Computed values

1. PtCuGa4 (space group P4/mmm): r2SCAN meta-GGA states at Fermi level with spin-orbit coupling 0.33 per eV per atom
2. Sc4AlC2Sb (space group P-6m2): r2SCAN meta-GGA states at Fermi level with spin-orbit coupling 0.27 per eV per atom
3. La4Sn2I3 (space group P-3m1): r2SCAN+rVV10 states at Fermi level with spin-orbit coupling 0.33 per eV per atom
4. HfZrCo (space group Ima2): r2SCAN meta-GGA states at Fermi level with spin-orbit coupling 0.76 per eV per atom, cohesive energy with spin-orbit coupling 5.60 eV/atom
5. Ta6NiRu5 (space group Immm): r2SCAN meta-GGA states at Fermi level with spin-orbit coupling 0.79 per eV per atom, cohesive energy with spin-orbit coupling 7.00 eV/atom
6. Ca2La3Sn4 (space group P21/c): r2SCAN meta-GGA states at Fermi level with spin-orbit coupling 0.53 per eV per atom
7. Pt3Ag (space group Cmmm): r2SCAN meta-GGA states at Fermi level with spin-orbit coupling 0.81 per eV per atom
8. Mg8Au2Ga3 (space group Cmmm): r2SCAN meta-GGA states at Fermi level with spin-orbit coupling 0.33 per eV per atom